compound, symmetry, case, method, remark, magnetic moment per atom [Bohr magnetons per atom]
Ni2Fe7, -, "(0001) slab, thickness ≈ 7 Å, indexed as {111} in the underlying cubic cell, Mn substituted for the outermost Fe", GGA-PBEsol, -, 2.46
tetragonal Pd4Fe, I4/m, -, LDA, -, 0.88
tetragonal Ni2RhFe, I4/mmm, "(100) facet, t_film = 3.6 Å", HSE12s, -, 1.64
Ru3Co2Ni, P3m1, "(11-20) surface, 3.9 Å film", LDA, -, 0.70
hexagonal Fe3CrNb2, P6_3/mmc, "(10-10) facet, t_film = 4.2 Å", r²SCAN, doubtful, 1.04
Cu4Co, -, "(0001) slab, thickness ≈ 10 Å, indexed as {111} in the underlying cubic cell, Ag substituted for the outermost Cu", GGA-PBEsol, -, 0.30
monoclinic Ni8Pt2Fe, C2/m, "(100) facet, t_film = 6.2 Å", r²SCAN, -, 0.96
Cr2Fe, Fmmm, "(010) surface, 9.7 Å film", r²SCAN, "doubtful: the cells may be in different spin or electronic states, so their differences needn't come from the stated change", 0.22
monoclinic Mn2TiS6, C2/m, "isolated sheet, 2-layer stack", r2SCAN+rVV10, -, 0.67
rhombohedral PuSrO4, R-3m, "(11-20) facet, t_film = 5.8 Å", GGA-PBEsol, -, 0.33
RhCoZnSn, F-43m, "(110) surface, 4.3 Å film", HISS, -, 0.59
Fe3Sn, Pm-3m, "(111) surface, 4.3 Å film", TM, -, 1.87
CoPt3Cu3, R3m, "(11-20) surface, 4.0 Å film", GGA-PBEsol, -, 0.41
In2CrTeO8, Cmmm, "(010) surface, 10.3 Å film", r²SCAN, -, 0.17
tetragonal Cr3Si4, I4/mmm, "(110) facet, t_film = 4.3 Å", r2SCAN+SOC, -, 0.27
FeCo6Ni2, Immm, "(010) surface, 11.0 Å film", GGA-PBEsol, -, 1.56